According to revPBE, ScCu2InO4 (P2/m) has an electron band mass of 0.62 mₑ.
At the PBE+D3(BJ) level, SiGe5N8 (Pm) (under biaxial strain of -3% in the (010) plane, other dimensions fixed) shows an electron band mass of 0.34 mₑ.